DFT results

saddle point for the gas-phase RhCl3 + BBr3 → RhBrCl2 + BBr2Cl ligand-exchange reaction, elementary reaction 2 of 2 in the spin-singlet route by ωB97X-D3(BJ) -> length of the Rh–Cl bond that is cleaved in the reaction 3.71 Å, MBO(Rh–Cl) for the bond broken during the reaction 0.03, length of the B–Br bond that is cleaved in the reaction 2.16 Å, MBO(B–Br) for the bond broken during the reaction 0.71, Rh-Br bond distance (bond that forms during the reaction) 2.34 Å, Mayer bond order of the Rh–Br bond formed in the reaction 0.93